crystal, symmetry, theory, electronic density of states near the Fermi level (within about 0.2 eV) [states/eV per atom]
ZrMoS2Te2, No. 8, r2SCAN+D3(BJ), 0.626
Ag5Al, No. 189, HSEsol, 0.218